DFT results

Compound	System	Functional	Remark	Fraction of carriers in layer 1 from the bottom at a hole density of 3×10¹³ cm⁻²	Fraction of carriers in layer 2 from the bottom at a hole density of 3×10¹³ cm⁻²	Fraction of carriers in layer 3 from the bottom at a hole density of 3×10¹³ cm⁻²	Fraction of carriers in layer 1 from the bottom at a hole density of 1×10¹³ cm⁻²	Fraction of carriers in layer 2 from the bottom at a hole density of 1×10¹³ cm⁻²	Fraction of carriers in layer 3 from the bottom at a hole density of 1×10¹³ cm⁻²
a 3-layer stack of MoSe2 in AbA BcB AbA stacking	sites lettered from the bottom, anions in capitals, doped by two symmetric gates, carriers at 300 K, atoms held fixed	r²SCAN+rVV10	not checked against measurements	0.23	0.54	0.23	0.21	0.59	0.21